{"compound": "In4AlAs5", "space_group": "I-4", "method": "SevenNet-0 (machine-learned potential)", "formation energy per atom [eV/atom]": -0.28}
{"compound": "trigonal GaIn2P2As", "space_group": "No. 156", "method": "LDA", "formation energy per atom [eV/atom]": -0.25}
{"compound": "rhombohedral BiSbSeTe2", "space_group": "No. 160", "method": "PBE+D3", "formation energy per atom [eV/atom]": -0.28}
{"compound": "cubic NaLaZr2O6", "space_group": "No. 225", "method": "PBE", "remark": "doubtful: it includes the strain energy of another functional's geometry", "formation energy per atom [eV/atom]": -3.07}
{"compound": "trigonal TiSnS2Se2", "space_group": "No. 156", "method": "PET-OMat-S+D3(BJ) (machine-learned potential)", "formation energy per atom [eV/atom]": -0.81}
{"compound": "hexagonal Co2Si", "space_group": "No. 194", "method": "r2SCAN+rVV10", "remark": "doubtful: it includes the strain energy of another functional's geometry", "formation energy per atom [eV/atom]": -0.24, "lab value": "Co2Si (Co2Si type, orthorhombic, Pnma): formation enthalpy -27.6 kcal/mol, or -0.399 eV/atom"}
{"compound": "cubic Li2PdIn", "space_group": "No. 216", "method": "PBE", "formation energy per atom [eV/atom]": -0.49}
{"compound": "monoclinic TiSiN2O", "space_group": "No. 9", "method": "r2SCAN", "formation energy per atom [eV/atom]": -1.89}
{"compound": "monoclinic V3Hf2Ta3C8", "space_group": "No. 6", "method": "r2SCAN+rVV10", "remark": "doubtful: it includes the strain energy of another functional's geometry", "formation energy per atom [eV/atom]": -0.73}
{"compound": "orthorhombic ordered Sr0.5Ca0.5TiO3", "space_group": "No. 44", "method": "PBEsol", "formation energy per atom [eV/atom]": -3.22}
{"compound": "monoclinic ordered MgS0.5Se0.5", "space_group": "No. 8", "method": "PBE", "formation energy per atom [eV/atom]": -1.39}
{"compound": "monoclinic Pb3Ta2O8", "space_group": "No. 5", "method": "PBEsol", "formation energy per atom [eV/atom]": -2.06}
{"compound": "trigonal NiAs2O6", "space_group": "No. 162", "method": "PBEsol", "formation energy per atom [eV/atom]": -1.17}
{"compound": "tetragonal ThCu2Ge2", "space_group": "No. 139", "method": "PBEsol", "formation energy per atom [eV/atom]": -0.53}
{"compound": "rhombohedral YAlO3", "space_group": "No. 167", "method": "r2SCAN", "remark": "doubtful: it includes the strain energy of another functional's geometry", "formation energy per atom [eV/atom]": -3.60, "lab value": "YAlO3 (perovskite, Pnma): formation enthalpy -1813.4 kJ/mol (298 K)"}
{"compound": "WReSe4", "space_group": "P-6m2", "method": "PBE+D3(BJ)", "formation energy per atom [eV/atom]": -0.32}
{"compound": "orthorhombic AlTaNbMo3", "space_group": "No. 35", "method": "LDA", "formation energy per atom [eV/atom]": -0.11}
{"compound": "rhombohedral CdIn4As4S", "space_group": "No. 160", "method": "r2SCAN", "formation energy per atom [eV/atom]": -0.46}
{"compound": "cubic FeNi", "space_group": "No. 221", "method": "AM05", "formation energy per atom [eV/atom]": 0.11}
{"compound": "BaPbZr2O6", "space_group": "Cm", "method": "PBE", "formation energy per atom [eV/atom]": -2.89}
{"compound": "orthorhombic Li3Ba4Co2P6", "space_group": "No. 63", "method": "PBE", "formation energy per atom [eV/atom]": -0.69}
{"compound": "cubic ordered PbSn0.75Ge0.25", "space_group": "No. 215", "method": "PBEsol", "formation energy per atom [eV/atom]": 0.20}
{"compound": "monoclinic WMoP3N", "space_group": "No. 8", "method": "TPSS", "remark": "doubtful: it includes the strain energy of another functional's geometry", "formation energy per atom [eV/atom]": -0.25}
{"compound": "tetragonal ordered Cd0.5Zn0.5Te", "space_group": "No. 115", "method": "MACE-MPA-0 (machine-learned potential)", "formation energy per atom [eV/atom]": -0.48}
{"compound": "trigonal ordered Si1.5Ge0.5C", "space_group": "No. 156", "method": "LDA", "remark": "doubtful: it includes the strain energy of another functional's geometry", "formation energy per atom [eV/atom]": 0.05}
{"compound": "orthorhombic ZrSi5Ge6", "space_group": "No. 25", "method": "PBEsol", "formation energy per atom [eV/atom]": 0.15}
{"compound": "tetragonal perovskite SrSnO3", "method": "PBE", "formation energy per atom [eV/atom]": -2.21}
{"compound": "hexagonal ordered Cs0.5Rb0.5MgF3", "space_group": "No. 187", "method": "PET-MAD-S 1.6+D3(BJ) (machine-learned potential)", "formation energy per atom [eV/atom]": -3.52}
{"compound": "cubic ordered Mg0.5Cd0.5Al2O4", "space_group": "No. 216", "method": "LDA", "remark": "doubtful: it includes the strain energy of another functional's geometry", "formation energy per atom [eV/atom]": -2.99}
{"compound": "rhombohedral Co2Ni3Si10", "space_group": "No. 166", "method": "LDA", "formation energy per atom [eV/atom]": -0.55}
{"compound": "rhombohedral ordered Cs0.5Li0.5NbS3", "space_group": "No. 155", "method": "vdW-DF-C09", "remark": "doubtful: it includes the strain energy of another functional's geometry", "formation energy per atom [eV/atom]": -1.17}
{"compound": "monoclinic Ag2In2Si", "space_group": "No. 8", "method": "PBEsol", "formation energy per atom [eV/atom]": 0.17}